With rSCAN, we obtain for Co1 Fe3 Mn2 [P-3m1] (remark: doubtful: it includes the strain energy of another functional's geometry) an energy of mixing from CoFe and MnFe in the Pm-3m structure of -59.72 meV/atom.